| Compound | Symmetry | Case | Method | Remark | Result |
|---|---|---|---|---|---|
| Fe2CoSn3 | Cmmm | interstitial H | r2SCAN | - | binding energy E_b of one inserted H atom 0.09 eV; change in cell volume induced by one extra hydrogen atom 0.0 Å3; change in total magnetic moment of the cell on adding one H atom -0.43 μB; drop in the cell's total magnetization with one H atom added 0.43 μB |
| orthorhombic ordered ZnSn₀.₅Si₀.₅N₂ | Pmn2₁ | - | r2SCAN | - | rigidity modulus 93 GPa; Young's modulus (Y) 237 GPa |
| orthorhombic AlCoV(131) surface | Cmcm | no spin | PBEsol | - | E_vac − E_F 4.8 eV |
| monoclinic ordered In₀.₁₂₅Ga₀.₈₇₅N | Cm | - | HSE06 | - | calculated E_g (with SOC) 2.66 eV |
| trigonal N₄O₂Zr₉ | P3̄c1 | - | PBEsol | - | magnetic moment 0.0 Bohr magnetons per atom |
| tetragonal Hf₃O₈Si | I4̄2m | - | HSE06 | without LO-TO splitting | ω_max(Γ) 859 1/cm |
| trigonal O₆Pa₂Pr | P3̄m1 | - | r2SCAN | - | mean atomic volume 14 Å³ per atom |
| tetragonal SrLaAlO₄ (LSAO) | I4mm | - | r2SCAN | - | compression modulus 161 GPa |
| tetragonal CuHfTi(001) surface | P4/nmm | - | r2SCAN | on the Ti side of (001), next to Ti | E_ads(dissociated H₂O, adjacent fragments, r2SCAN) -2.91 eV |
| hexagonal AgSbSr(101̄2) surface | P6₃/mmc | - | the study of adsorption in HSE06 (starting from r2SCAN's structures) | at this coverage | S adsorption energy (HSE06) -0.64 eV; E_ads(O) − E_ads(S) (HSE06) 1.00 eV |
| cubic InReZr₂ | Fm3̄m | - | r2SCAN | - | compression modulus 152 GPa |
| Gd15AcBi16O48 | R3 | - | r2SCAN | - | formation energy -2.5 eV/atom |
| trigonal ordered AgIn₀.₁₂₅Al₀.₈₇₅O₂ | P3̄m1 | - | HSE06 | - | calculated energy gap 2.6 eV |
| monoclinic Sr₃WO₆ (tristrontium tungstate) | P2₁/c | (111̄) surface plane | r2SCAN | - | E_surf 1.0 J/m2 |
| orthorhombic AuNb₄(001) surface | Fmmm | - | r2SCAN | - | E_surf 1.7 J/m2 |
| scheelite-type SrMoO4 | I41/a | - | HSE06 | - | magnetic moment 0.0 Bohr magnetons per atom |